formula & system & method & root-mean-square orbital radius r_rms of the electron removed by vertical ionization [Å] \\
\hline
gaseous SiF2(NiPr2) & name: (diisopropylamido)difluorosilicon & ωB97M-V//ωB97X-D3(BJ) & 1.8 \\
gaseous Ru(CO)3(tBu-dad) & name: tricarbonyl(1,4-di-tert-butyl-1,4-diazabutadiene)ruthenium & ωB97M-V//ωB97X-D3(BJ) & 2.0 \\
gaseous AlEt2 & name: diethylaluminium & ωB97M-V//ωB97X-D3(BJ) & 1.9 \\
gaseous Mg(CF3)Cl & name: chloro(trifluoromethyl)magnesium & ωB97M-V//ωB97X-D3(BJ) & 1.8 \\
gaseous Mg(SiH3)Cl & name: chloro(silyl)magnesium & ωB97M-V//ωB97X-D3(BJ) & 1.9 \\
gaseous Sc(SiMe3)Cl2 & name: dichloro(trimethylsilyl)scandium & ωB97M-V//ωB97X-D3(BJ) & 1.9 \\
gaseous Al(NCO)2 & name: bis(isocyanato)aluminium & ωB97M-V//ωB97X-D3(BJ) & 1.8 \\
gaseous Zr(SiCl3)Cl3 & name: trichloro(trichlorosilyl)zirconium & ωB97M-V//ωB97X-D3(BJ) & 2.1 \\
gaseous MoO2Cl(NEt2) & name: chloro(diethylamido)dioxomolybdenum & ωB97M-V//ωB97X-D3(BJ) & 1.9 \\
gaseous Al(SiH3)Cl & name: chloro(silyl)aluminium & ωB97M-V//ωB97X-D3(BJ) & 2.0 \\
gaseous Ti(SiMe3)Cl3 & name: trichloro(trimethylsilyl)titanium & ωB97M-V//ωB97X-D3(BJ) & 1.8 \\
gaseous GaMe(NHtBu) & name: (tert-butylamido)(methyl)gallium & ωB97M-V//ωB97X-D3(BJ) & 1.8 \\
gaseous SiMe2(OEt) & name: ethoxodimethylsilicon & ωB97M-V//ωB97X-D3(BJ) & 1.7 \\
gaseous Ga(SiCl3)Cl2 & name: dichloro(trichlorosilyl)gallium & ωB97M-V//ωB97X-D3(BJ) & 2.5 \\
gaseous Si(NH2)(OMe)2 & name: amidodimethoxosilicon & ωB97M-V//ωB97X-D3(BJ) & 1.7 \\
gaseous ZrF4(PMe3) & name: tetrafluoro(trimethylphosphine)zirconium & ωB97M-V//ωB97X-D3(BJ) & 1.9 \\